First-principles data

Al5GaP6 in P31m (+1.6% biaxial strain in the (0001) plane, other dimensions held) was studied in PBE, where its elastic strain energy equals 6.568 meV per atom and its direction-averaged in-plane stress σ_ip (positive for tension) equals 3.045 GPa.